Calculated properties

## Al2 O6 W1 in P-31m, -1.2% biaxial strain in the (0001) plane
r2SCAN+D3(BJ)-ATM results
E(ε) − E(0): 4.320 meV per atom
average in-plane stress (tensile positive): -6.319 GPa

## orthorhombic tridymite (SiO2) in C222_1, +1% biaxial strain in the (001) plane
PET-OMat-S (machine-learned potential) results
E(ε) − E(0): 0.722 meV per atom
average in-plane stress (tensile positive): 0.714 GPa

## ordered Ga0.5Al0.5N in Pmmn, -3% biaxial strain in the (100) plane
PBEsol results
E(ε) − E(0): 32.56 meV per atom
average in-plane stress (tensile positive): -20.46 GPa

## Cd1 Cu2 Ge1 S2 Se2 in Fmm2, -2.4% biaxial strain in the (001) plane
SCAN+rVV10 results
E(ε) − E(0): 7.398 meV per atom
average in-plane stress (tensile positive): -2.164 GPa